INT2 for Al–P cleavage by HF in the AlP cluster model AlCl2(H2O)-PH2 in aqueous solution, 3 further explicit waters, etchant at 1 mol/L, a path on which the metal first binds the new group; at this point: with the bond whole and a new group other than water on the metal | B3LYP-D4/C-PCM | Al-P distance (bond to the leaving group): 2.594 Å | Al-F distance (new bond): 1.761 Å | angle between the new bond and the bond to the leaving group: 177 degrees